First-principles data

| crystal | symmetry | case | method | result |
|---|---|---|---|---|
| O$_{3}$SnSr | Imma | - | DFT-r2SCAN | ΔE relative to Pm-3m -30.96 meV atom⁻¹ |
| SeTeZr | P3m1 | - | r²SCAN+rVV10 | electronic density of states near the Fermi level (within about 0.2 eV) 0.188 states/eV per atom; average Fermi velocity 4.030 10⁵ m/s |
| LiPt | Pm-3m | - | AM05 | bulk modulus K 123 GPa |
| HfSi$_{4}$Ti$_{3}$ | Pmmm | [001] axis strained uniaxially by -2.25% | DFT-PBEsol | electronic density of states near the Fermi level (within about 0.2 eV) 0.538 states/eV per atom; strain energy per atom 4.264 meV atom⁻¹; σ (uniaxial, tension positive) -3.970 GPa |
| In5Al3P4As4 | Cm | - | DFT-r2SCAN | directional harmonic mean hole mass ⟨1/m$_{h}$*⟩⁻¹ 0.204 m_e |
| TaVS5 | Pmm2 | - | DFT-PBE | ρ 3.073 g/cm^3; mean nearest-neighbour (NN) spacing 2.207 Å; unit-cell parameter a 4.457 Å; lattice constant b 14.23 Å; cell length c 6.684 Å; average S-site bond length (first coordination sphere) 2.318 Å |
| WGeSi | Cm | +1% uniaxial strain along [010] | SevenNet-0 (machine-learned potential) | volume per atom 15 A^3/atom |
| Cl$_{2}$Zn | P4$_{2}$/nmc | - | DFT (LDA) | calculated E$_{g}$ 3.7 eV |